First-principles data

Formula	Symmetry	Case	Method	Remark	Minimum S-Ti distance [angstrom]	Minimum S-Al distance [angstrom]	S offset from the nearest ideal Ti position [angstrom]
TiAl	P4/mmm	S at an interstitial site, energetically preferred site, S with 4 Ti and 2 Al neighbors	r2SCAN meta-GGA	run without spin, though r2SCAN would give the crystal moments	2.24	2.29	1.99